Calculated properties

Task: estimate the r2SCAN result for CaPt2Zn in R-3m, rhombohedral.
Answer: average Bader volume of Ca 13.2 Å³, average Bader volume of Pt 22.9 Å³ and average Bader volume of Zn 12.7 Å³

Task: estimate the r2SCAN+rVV10 result for Rb2PtI4 in I4/mmm, tetragonal.
Answer: average Bader volume of Rb 29.2 Å³, average Bader volume of Pt 29.3 Å³ and average Bader volume of I 49.2 Å³